Calculated properties

Task: estimate the r2SCAN molecular dynamics result for one impact of a neutral 50 eV Ar atom on silicon (100) (clean p(2×2) buckled-dimer starting surface, added chlorine coverage 10.2 nm⁻²) (0° incidence, aimed 0.1 Å from the midpoint of the widest opening between the uppermost atoms, line of flight 0.29 Å from a Cl atom lying 1.1 Å beneath the top and 0.60 Å from a Si atom lying 3.0 Å beneath the top, T_slab = 0 K, at the force maximum on the projectile) (remark: one trajectory, not a mean).
Answer: instantaneous force on the projectile 72.4 eV/Å, separation between the projectile and its nearest Cl neighbour 1.36 Å and projectile kinetic energy 14.15 eV

Task: estimate the r2SCAN molecular dynamics result for one impact of a neutral 25 eV Xe atom on clean (110) surface of tungsten (θi = 0° from the normal, aim point 0.1 Å off the topmost W, impact parameter b = 0.10 Å (top W) and 1.48 Å (W, 2.1 Å deep), T_slab = 0 K, at peak projectile force F_max) (remark: one trajectory, not a mean).
Answer: instantaneous force on the projectile 57.1 eV/Å, separation between the projectile and its nearest W neighbour 1.82 Å, signed depth of the projectile from the uppermost host atom (positive downward) -1.67 Å and projectile kinetic energy 2.66 eV